Calculated properties

crystal & space group & case & theory & result \\
\hline
2H Cu$_{3}$Al martensite & - & substitutional Zn impurity at the Al site, 12.5% Zn & PBE & lattice constant a 4.234 Å; lattice constant b 5.218 Å; lattice constant c 4.511 Å; mean distance from the doped site to its 12 nearest neighbours 2.607 Å; change in volume per atom -0.144 % \\
Pb$_{4}$S$_{2}$TeSe & Fmm2 & - & r2SCAN & mean distance from Se to its 6 nearest neighbours 3.092 Å \\